{"formula": "bare amorphous InGaZnO4", "case": "S atom (in C2H5S; bonded to C, and to 2 Zn of the surface) of reacted EtSH (split into C2H5S (on Zn) and H (on O)), coverage 0.86 per nm²", "xc": "r2SCAN on r2SCAN+rVV10 geometries", "remark": "one small patch, and a learned potential made the glass; other products may be lower", "Bader charge on S in the ground state [e]": -0.54, "Q_Bader of S (final state, incl. core-hole charge) [e]": -0.32, "adsorbate Bader electron gain in the core-hole state (overstates charge transfer)": 0.40}